Computed values

crystal  case  functional  remark  quadrupole coupling C_Q of ¹⁷O [MHz]  field-gradient asymmetry η
amorphous InGaZnO₄ with a low mass density of 5.24 g cm⁻³  O atom (bonded to 1 In and 2 Zn; to 1 In and 3 Zn without the defect; 3.22 Å from the defect) at interstitial H (charge -1; as a hydroxyl; nearest metals Zn at 2.4 Å, Zn at 2.4 Å, Ga at 2.7 Å, In at 3.0 Å and Zn at 3.4 Å)  r²SCAN  such values missed their lab check; a learned potential made the glass; metals trap two of the electrons, and in HSE06 such forms are almost never as stable as charge +1; includes a lasting rearrangement of the glass  3.63  0.09